DFT results

Compound; Symmetry; Method; Volume [A^3/atom]
half-Heusler HfIrAs; F-43m; PET-OMAD-S (machine-learned potential); 19